{"formula": "CoNi4BiSb4", "sg": "Cmcm", "xc": "DFT-r2SCAN", "B_0 [GPa]": 113}
{"formula": "MnIrPd", "sg": "P4/nmm", "xc": "DFT-r2SCAN", "G [GPa]": 100, "elastic modulus [GPa]": 254}